{"compound": "BaY2Ag3", "space_group": "P4/mmm", "system": "(110) surface, 5.2 Å film", "method": "PBEsol", "surface energy per unit area [J/m2]": 0.8}
{"compound": "(110)-oriented InFeZr₂ surface", "space_group": "P4/mmm", "system": "6.7 Å thick", "method": "PBEsol+SOC", "surface energy per unit area [J/m2]": 1.6}